We ran PBEsol on the point defect Mg_{Li} in LiSb₃O₈ (P2₁/c) (site fraction 1/4) and found that its substitutional energy is -1.61 eV. When Au substituting for Cu (6-fold site) in SrPtCu4 (P-6m2) (1 in 24) is calculated with LDA (remark: doubtful: it includes the strain energy of another functional's geometry), the substitutional energy is -0.46 eV. When the point defect In_{Pb} in Pb₃ScBa₄O₁₂ (Im3̄m) (site fraction 1/6) is calculated with PET-OMat-S (machine-learned potential), the substitutional energy is -0.43 eV. We ran PET-OMat-S (machine-learned potential) on the point defect Sb_{Sn} in SnPb₂Se₂Te (P3m1) (site fraction 1/4) and found that its substitutional energy is 0.76 eV. We ran AM05 on the point defect I_{Te} in Ga₂CuAgSe₂Te₂ (C2) (site fraction 1/10) (remark: doubtful: it includes the strain energy of another functional's geometry) and found that its substitutional energy is 0.62 eV. When the point defect Sn_{Si} in Mn₅Si₃ (P6₃/mcm) (site fraction 1/12) is calculated with r2SCAN (remark: doubtful: the cells may be in different spin or electronic states, so their differences needn't come from the stated change), the substitutional energy is -7.72 eV. We ran r2SCAN on the point defect Tl_{In} in In₂Rh₃Mg (P4/mmm) (site fraction 1/8) and found that its substitutional energy is 1.29 eV. We ran PBEsol on the point defect As_{Ti} in Au₂Ti (I4/mmm) (site fraction 1/9) and found that its substitutional energy is 2.19 eV.